{"compound": "Na2RhF6", "space_group": "P-31m", "system": "neutral F interstitial, 27-atom cell, from the pure elements", "method": "SevenNet-l3i5+D3(BJ) (machine-learned potential)", "formation energy [eV]": 0.32}
{"compound": "Pd8AuSn6", "space_group": "R-3", "system": "neutral Pd interstitial, 30-atom cell, from the pure elements", "method": "LDA", "remark": "doubtful: it includes the strain energy of another functional's geometry", "formation energy [eV]": -0.91}
{"compound": "CdGaSbTe", "space_group": "R3m", "system": "(11-20) surface plane, 8.8 Å thick film", "method": "HSE12s", "electron affinity [eV]": 3.63}
{"compound": "TiS2", "space_group": "I41/amd", "system": "Gd substituting for Ti, 1 in 8", "method": "LC-ωPBE", "remark": "doubtful", "calculated widest gap near the Fermi level [eV]": 1.823, "calculated gap between filled and empty levels [eV]": 0.000, "net spin moment of the cell [μB]": 7, "largest spin moment on one atom [μB]": 6.813, "experiment": "undoped TiS2 (1T, P-3m1): band gap 0.17 eV"}
{"compound": "ordered Nb3Se0.25S0.75", "space_group": "Fm-3", "method": "SevenNet-l3i5 (machine-learned potential)", "volume [Å³ per atom]": 16.6}
{"compound": "NiAs-type PtSn", "system": "Fe replacing Sn (Fe_{Sn}), 1 of 16 replaced", "method": "PBEsol", "density of states within about 0.4 eV of the Fermi level [states/eV per atom]": 0.431, "spin polarisation near the Fermi level [%]": -15.12, "net spin moment of the cell [μB]": 3.532, "largest spin moment on one atom [μB]": 3.301}
{"compound": "Ni3Au3Te8", "space_group": "R-3m", "system": "Cu substituting for Au (6-fold site), 1 in 6", "method": "WC", "remark": "doubtful: it includes the strain energy of another functional's geometry", "substitution energy [eV]": -0.03}
{"compound": "MgScZn3", "space_group": "P2_1/m", "system": "neutral Zn vacancy (V_{Zn}) (9-fold site), supercell size: 40 atoms", "method": "r2SCAN", "density of states within about 0.4 eV of the Fermi level [states/eV per atom]": 0.485}
{"compound": "Ca4LaSe5", "space_group": "I4/mmm", "method": "PET-OMat-S (machine-learned potential)", "bulk modulus [GPa]": 52}
{"compound": "1T-TaS2", "space_group": "P-3m1", "system": "Pt substituting for Ta, 1 in 9", "method": "r²SCAN+rVV10", "lattice constant a [Å]": 3.400, "lattice constant c [Å]": 5.871, "mean distance from the doped site to its 6 nearest neighbours [Å]": 2.392, "change in volume per atom [%]": 0.720}
{"compound": "NaCl-type magnesium selenide", "system": "Ta replacing Mg (Ta_{Mg}), 1 of 27 replaced", "method": "HSE06", "calculated widest gap near the Fermi level [eV]": 1.701, "calculated gap between filled and empty levels [eV]": 0.674, "net spin moment of the cell [μB]": 3, "largest spin moment on one atom [μB]": 1.862, "experiment": "undoped MgSe (zinc blende, F-43m): band gap 4.05 eV (300 K)"}
{"compound": "Mg3Pt2PdGa3", "space_group": "P-62m", "system": "(10-10) surface plane, 18.1 Å thick film", "method": "HSE06", "work function [eV]": 3.85}
{"compound": "Ag4Al3", "space_group": "Immm", "system": "(100) surface plane, 6.1 Å thick film", "method": "r2SCAN", "surface energy [J/m²]": 1.05}
{"compound": "Y3Sc2In2N7", "space_group": "R3m", "system": "La replacing Y (La_{Y}) (site 1 of 3), 1 of 9 replaced", "method": "BLYP", "remark": "doubtful: it includes the strain energy of another functional's geometry", "substitution energy [eV]": 1.40}
{"compound": "Fe2CoB2", "space_group": "P4/mbm", "system": "(101) surface plane, 5.0 Å thick film", "method": "PBEsol", "surface energy [J/m²]": 3.22}
{"compound": "TaIr", "space_group": "Pmma", "system": "Sb replacing Ta (Sb_{Ta}) (site 1 of 2), 1 of 12 replaced", "method": "r²SCAN+rVV10+SOC", "remark": "doubtful: it includes the strain energy of another functional's geometry", "substitution energy [eV]": 1.89}